Computed values

Q: What does PET-OMat-S (machine-learned potential) give for rhombohedral In₂NS (space group R3̄m)?
A: The enthalpy of formation is 0.02 eV per atom.